orthorhombic Ge4SiTeY6 (#63) by r2SCAN -> magnetic moment 0.00 μB/atom
monoclinic Al5Lu5MgO18Si (#4) by r2SCAN -> magnetic moment 0.00 μB/atom
Al12Hf35N25 (Amm2) by r2SCAN (remark: the magnetic order is undecided) -> magnetic moment 0.02 μB/atom
monoclinic OsP4Si2 (#9) by r2SCAN -> magnetic moment 0.00 μB/atom